Calculated properties

crystal, system, method, ¹³C isotropic hyperfine parameter a_iso [MHz], "dipolar part of the ¹³C hyperfine interaction, (A∥ − A_iso)/2 [MHz]", N↑ − N↓ in the atom's Voronoi cell [electrons], net s-electron spin within the atom's projector augmented-wave sphere [electrons], p-orbital spin population in the atom's PAW sphere [electrons]
4H-SiC, "oxygen–carbon defect pair (O_i–C_i), 4H polytype, charge +1, spin 1/2, about Cs symmetry, nucleus: C with 2 C at 1.44 to 1.48 Å and 1 Si at 1.72 Å, part of the defect and with the most spin", HSE06, 56.1, 52.4, 0.518, 0.017, 0.284